When α-In2Se3-type AlGaSe2Te monolayer, atomic planes Se/Al/Te/Ga/Se from bottom to top (the polar form is the one with its fourfold metal below, lowest form kept from a search in a 1×1 cell, on the polar form's lattice, space group P3m1) is calculated with r2SCAN+rVV10 (remark: not checked against measurements; rough, as the gap is nearly or fully closed; the polar form is unstable; only roughly relaxed, and may have returned to the polar or another known form), the magnitude of the potential step across it is 1.38 V and the thickness measured from the bottom atomic plane to the top atomic plane is 6.55 angstrom.
We ran binary-encounter-Bethe (BEB) theory on G0W0 levels//ωB97X-D3(BJ) on gaseous SnMe3(OAc) (name: (acetato)trimethyltin) (remark: not checked against measurements) and found that its electron energy at which the ionization cross section peaks is 75 eV.
We ran r2SCAN molecular dynamics on the recoil ejection of O from the surface of Ir(111), with a quarter layer of O in fcc hollows (2×2) (4.96 eV primary knock-on atom O in the topmost position, 3 O–Ir bonds to the slab, directed along the normal toward vacuum, 1.02 nm² cell, 0 K, one simulation) and found that its highest force resisting the escape of O from the surface is 4.43 eV/Å, its outward normal displacement of O at peak force is 0.62 angstrom, its polar emission angle as the O comes clear of the surface is 5 °, its parallel kinetic energy E_∥ of O on clearing the surface is 0.00 eV, its kinetic energy E_k of the slab as the oxygen atom comes free of the surface is 0.18 eV and its greatest atomic displacement in the substrate at the instant the recoiling O escapes is 0.10 angstrom.
We ran r2SCAN+rVV10//rev-vdW-DF2 on MoNBr3* dissociation to MoBr3* and N* on β-Mo2N(001) (Mo/N termination) (remark: the same calculation in rev-vdW-DF2 missed its lab check; the barrier may be far too high, as the path may not begin at the reactant's lowest pose; a reactant or product has no intact minimum; further bonds break past the saddle) and found that its activation energy (E_a) relative to the adsorbed reactant state is 1.30 eV.
When Zn on Hf's site near the interface of amorphous HfO2 on amorphous In3GaZn2O8 (0.9 Å into the amorphous HfO2 from interface 2, at a site bonded to 8 O, Fermi level at the VBM of amorphous In3GaZn2O8, against hcp Zn and hcp Hf) is calculated with HSE06 (remark: one site in one model; a hybrid's energy for a metal is a doubtful reference; not checked against measurements), the defect formation energy in charge state -1 is 11.05 eV and the defect formation energy in charge state -2 is 12.39 eV.
When diffusion of the pair of substitutional Ge and a vacancy on Ni sites in bulk CsCl-type NiAl is calculated with r2SCAN (remark: not checked against measurements), the barrier to migration is 2.86 eV.
We ran ωB97X-D3(BJ) on gaseous MoH(GeH3)(CO)5 (remark: a species has a lower, rearranged form) and found that its permanent electric dipole moment (μ) is 1.11 D.
When an O atom (bonded to 3 In and 1 Zn; 3.68 Å from the defect) at interstitial H (charge -1; as a hydroxyl; nearest metals In at 2.6 Å, In at 2.8 Å, In at 2.8 Å, In at 2.8 Å and In at 2.8 Å) in amorphous In-Zn oxide (In:Zn = 5:1) is calculated with r2SCAN (remark: such values missed their lab check; a learned potential made the glass; it may ionize in a larger cell; metals trap two of the electrons, and in HSE06 such forms are almost never as stable as charge +1; includes a lasting rearrangement of the glass), the ¹⁷O quadrupolar coupling constant C_Q is -2.40 MHz and the η (EFG) is 0.88.
We ran ωB97X-D3(BJ) on the gas-phase ligand exchange SiCl2(CH2CH3)2 + Zn(C2H5)2 → SiCl(CH2CH3)3 + Zn(C2H5)Cl and found that its ΔS_r(T = 298 K, P = 1 bar) is -6.2 J/(mol K) and its ΣZPE(products) − ΣZPE(reactants) is 3.2 kJ mol⁻¹.
When the etch step *PdCl + *Cl → PdCl2(g) (the Pd is an adatom, and takes Cl from the terrace) on Pd(111) with 3.8 Cl per nm² on its terrace (1.05 nm² cell) is calculated with r2SCAN+rVV10 (remark: r2SCAN+rVV10's magnetism here may be an artefact; the saddle may be that of another motion), the ZPE correction to E_a is 0.00 eV.
We ran DD-PBE0 on HSE06 geometries on La-site Bi in hexagonal La2O3 in P-3m1, No. 164 (charge +1, spin 1/2, about C3v symmetry, nucleus: La with 7 O at 2.37 to 2.77 Å, 4.67 Å from the atom with the most spin, mean of 3 alike) (remark: this charge is never the stable one; the isotropic part lacks core polarization) and found that its isotropic hyperfine constant a_iso of ¹³⁹La is 11.3 MHz and its anisotropic ¹³⁹La hyperfine coupling constant b (A∥ = a + 2b) is 0.47 MHz.
We ran r2SCAN on Ni on Ga's site at the As core of the Lomer edge dislocation in As1 Ga1 in F-43m, No. 216 (Burgers vector 1/2⟨110⟩, line along ⟨110⟩, glide plane (001), core structure: 5/7 ring, one defect per 16.0 Å of line) (remark: the crystal between the cell's cores is strongly sheared) and found that its d_min(Ni–X) in bulk, X = any neighboring atom, charge state -1 is 2.35 angstrom, its Löwdin partial charge of Ni in the bulk for the -1 charge state is 0.81 e and its Hirshfeld-projected atomic moment of nickel in the bulk for defect charge -1 is 1.25 μB.
When a neutral Pb atom on Si's site in clean Si(001)-2x1 surface whose first and second atomic layers are Ge (surface cell area 2.36 nm²) is calculated with RPBE//r2SCAN+rVV10 (remark: r2SCAN+rVV10 missed its lab check; includes a rearrangement of the surface), the segregation energy to the 3rd atomic layer from the 9th, under a dimer row (negative = energetically favored) is -0.53 eV.
We ran r2SCAN on an In atom (bonded to 5 O; to 6 O without the defect; 3.82 Å from the defect) at an O vacancy holding two H (charge +2; as one H on metal and a hydroxyl; the missing O was bonded to 3 In and 1 Zn; nearest metals Zn at 1.9 Å, In at 2.1 Å, In at 2.2 Å, Ga at 3.7 Å and In at 3.8 Å) in amorphous InGaZnO_x (In/Ga/Zn molar ratio 2/1/2) (remark: such values missed their lab check, which had only other elements; a learned potential made the glass; the sign means little, as η is near 1) and found that its quadrupole coupling constant C_Q of ¹¹⁵In is -337 MHz and its η (EFG) is 0.92.
We ran HSE06 ΔSCF on a Zn atom (bonded to 1 N at 1.88 Å and 2 O at 1.96 to 2.11 Å; bonded to the added N; 2.8 Å into the amorphous InGaZn4O7 from the interface) at an O vacancy with added N (charge -1; 2.1 Å into the amorphous InGaZn4O7 from the interface) in a stack of amorphous InGaZn4O7 with an amorphous Al2O3 overlayer (remark: atoms' shifts narrowly missed their lab check; one small model of the interface) and found that its Zn 2p core-electron binding energy shift (ΔCEBE), zeroed at the interior average of the amorphous InGaZn4O7 film without the defect is -0.48 eV.
We ran binary-encounter-Bethe (BEB) theory on G0W0 levels//ωB97X-D3(BJ) on gaseous Hf(MeCp)Me (name: methyl(methylcyclopentadienyl)hafnium) (remark: not checked against measurements; spin-contaminated) and found that its total electron-impact ionization cross section at 8 eV is 1.05 Å², its total electron-impact ionization cross section at 10 eV is 2.47 Å², its total electron-impact ionization cross section at 12 eV is 4.24 Å², its total electron-impact ionization cross section at 15 eV is 7.25 Å², its total electron-impact ionization cross section at 20 eV is 12.6 Å² and its total electron-impact ionization cross section at 30 eV is 19.5 Å².
We ran r2SCAN+rVV10 on the reaction Mg-O-H* + TiCl4 → Mg-O-TiCl3* + HCl (next cycle's ligand exchange; following O-H* + MgCp2 → O-Mg(C5H5)* + CpH and then O-Mg(C5H5)* + H2O → O-Mg(OH)* + CpH; the grafted Mg is bonded to two O and one OH of the surface) on α-cristobalite SiO2(101) with 4.9 single silanols per nm² (1.63 nm² cell) (remark: the reference surface relaxed to a lower form; the starting fragment isn't quite the equation's) and found that its highest occupied orbital energy E_HOMO of the unreacted slab (vacuum level at zero) is -7.02 eV, its position of the initial slab's lowest empty electronic state relative to E_vac is -1.29 eV and its Δμ_⊥ per cell (TS minus unreacted surface, positive toward vacuum) is -0.75 e Å.
When AlN:B,Y (4.17 and 4.17 cat%, respectively), layered hexagonal structure with the layers fixed flat (stress-free, Al44B2Y2N48 SQS supercell, one configuration) is calculated with PBEsol (remark: not checked against measurements), the a lattice parameter is 3.293 angstrom and the cell parameter c is 4.245 angstrom.
We ran ωB97M-V//r2SCAN+rVV10 on the reaction GaCl3(g) + H* → GaCl2* + HCl(g) (exchange with a surface group; the two bonds swap partners) at a surface Ge atom on H-covered Ge(111) (1.25 nm² cell) (remark: not checked against measurements) and found that its reactant adsorption energy (negative if bound) is -0.61 eV, its reaction energy from separated reactants to separated products is 0.03 eV, its reaction energy from separated reactants to adsorbed products, before desorption is -0.27 eV and its energy required to desorb the gaseous product is 0.29 eV.
When a surface Ti atom (bonded to 9 Ti, and to O of the adsorbate; level with the adsorbate-free surface's top heavy atom; one of 2 alike) beside the adsorbed product of the step H2O → OH* + H* (H2O dissociates at a bond to H) on Ti(0001) (clean surface) (coverage = 0.84/nm2) is calculated with r2SCAN+rVV10 (remark: the product may have lower forms), the length of the shortest titanium–titanium bond is 2.78 angstrom, the maximum Ti–Ti bond length is 2.98 angstrom and the bond length between surface Ti and adsorbate O is 2.09 angstrom.
We ran ωB97X-D3(BJ) on the gas-phase protolysis Al(OH)2Cl + H2O → Al(OH)3 + HCl and found that its Al-O distance (new bond, first product) is 1.69 angstrom, its Mayer bond order of the new Al-O bond in the first product is 1.23, its q_Hirshfeld(Al) in product 1 is 0.72 e, its d(H–Cl) of the new bond in the second product is 1.28 angstrom and its Mayer bond order between the newly bonded H and Cl atoms in the second product is 0.99.
We ran r2SCAN ΔSCF on the nearest metal to an H on metal at interstitial H (charge -1) in amorphous InGaZnO_x (In/Ga/Zn molar ratio 2/3/1) (remark: not checked against measurements; a learned potential made the glass; without the cell's charged background, about 0.2 eV higher per unit of positive charge; some sites include a lasting rearrangement of the glass; most sites probably have a lower form) and found that its mean Zn 2p core-level binding-energy shift over 6 Zn sites (relative to the Zn mean in the defect-free film) is 0.01 eV, its lowest Zn 2p binding energy shift among 6 Zn sites with respect to the Zn average in the defect-free film is -0.31 eV, its highest Zn 2p core-level shift among 6 Zn sites, relative to the mean Zn 2p binding energy of the defect-free film is 0.70 eV, its mean core-level binding-energy shift ΔE_B of Zn 2p (3 sites bonded to 3 O and 1 H, zero at the Zn average of the defect-free film) is 0.27 eV and its mean core-level binding-energy shift ΔE_B of Zn 2p (3 sites bonded to 4 O and 1 H, zero at the Zn average of the defect-free film) is -0.25 eV.
We ran r2SCAN+rVV10 on Si(OEt)4 adsorbed on bare monoclinic HfO2(001) (coverage 0.95 per nm², intact) (remark: partly dissociated, with a bond stretched by over 18%; the surface is metastable, as it has a lower form; at best metastable, as a reacted form is lower in r2SCAN+rVV10) and found that its surface deformation energy is 1.43 eV, its adsorbate distortion energy is 4.11 eV, its interaction energy between the deformed adsorbate and the deformed surface is -9.12 eV and its adsorption energy contribution from nonlocal vdW correlation is -1.05 eV.
When Fe/Rh(110) (single adatom) is calculated with PBEsol (remark: the same calculation in r2SCAN+rVV10 missed its lab check on barriers), the lowest hopping diffusion barrier is 0.452 eV, the adatom migration barrier for hopping in the second most favorable direction is 1.510 eV and the surface exchange barrier is 0.810 eV.
When an O atom (bonded to H and C; donating an H bond to S) of intact adsorbed acetic acid on bare zinc-blende ZnS(110) (coverage = 0.82/nm2) is calculated with r2SCAN ΔSCF on r2SCAN+rVV10 geometries (remark: not checked against measurements), the O 1s BE shift (ref. O bound to H and C in AcOH gas) is -0.72 eV, the initial-state O 1s binding-energy shift referenced to O with H and C neighbors in gas-phase AcOH is 1.08 eV and the final-state (core-hole screening) contribution to ΔE_B(O 1s), ref. O bonded to H and C in gaseous AcOH is -1.80 eV.
When the band of the Al-N stretch of NH2 bonded to Al (2 modes per cell) at the reacting site after the step N-H* + Hf(NMe2)4 → N-Hf(NMe2)3* + HNMe2 on AlN(10-10) surface with each top-layer Al capped by one NH2 and each top-layer N by one H (0.9 nm² supercell) is calculated with rev-vdW-DF2 (remark: not checked against measurements; the product may have lower forms), the per-cell infrared absorption intensity for light polarized normal to the surface is 21 km/mol.
When Ti migration by the vacancy mechanism in OsAl in Pm-3m (on Al's site, paired with a vacancy of Al, rich limits set by the pure elements or spontaneous vacancies, ignoring other compounds) is calculated with RPBE on r2SCAN geometries (remark: the same calculation in r2SCAN missed its lab check; diffusion in real samples may be far faster), the activation energy of diffusion with equilibrium vacancies, Os-rich is 6.16 eV and the activation energy of diffusion with equilibrium vacancies, Al-rich is 6.89 eV.
When a free-standing (010) film of 6 cation layers cut from polar orthorhombic (Pca21) ZrO2 (polar axis c, with 3 H2O taken up on each face per 27 Å² cell) is calculated with HSE06 on r2SCAN+rVV10 geometries (remark: the same calculation in r2SCAN+rVV10 missed its lab check; the bare film is only metastable), the [E(slab + n H2O) − E(bare slab) − n E(H2O)]/n is -1.158 eV.
When the recoil ejection of Ga(OH) from the surface of GaN(10-10) terminated by one OH per surface Ga atom and one H per surface N atom (one run with Ga(OH) recoiling as a unit at an initial 12.06 eV along the outward normal, bound to the surface by 3 Ga–N bonds, its Ga starting 2.15 Å below the uppermost atom, 0.99 nm² supercell at 0 K) is calculated with r2SCAN molecular dynamics, the magnetization integrated over the atomic spheres of the Ga(OH) at 139.3 fs is 0.00 μB.
We ran PBEsol on the open step along [11-2] on the (111) surface of Pt in Fm-3m, No. 225 (no reconstruction, monolayer-high, from the (465) vicinal surface with 13.8 Å wide terraces) and found that its decrease in step formation energy per step period upon structural relaxation is 515 meV, its number of extra broken bonds per step period relative to the terraces (3.32 Å cutoff) is 4, its period along the step edge is 4.80 angstrom and its height difference between adjacent terraces is 2.26 angstrom.
When S-site O adjacent to S-site Cl in 2H-MoS2 in P63/mmc, No. 194 (2H polytype, at the measured lattice, charge 0, Cs symmetry, local vibrational mode: the 3rd highest of 3) is calculated with HSE06 (remark: may lie within the host's longitudinal optical band), the harmonic frequency is 504 cm⁻¹.
When an Na atom dissolved interstitially in amorphous HfSiO4 (in charge state +1, mean value across supercells) is calculated with RPA on r2SCAN's orbitals (remark: not checked against measurements; a learned potential made the glass; a lower path may be missing; from 1 of 3 cells), the correction to the r2SCAN barrier for migrating 10 Å from the lowest-energy site is 0.00 eV.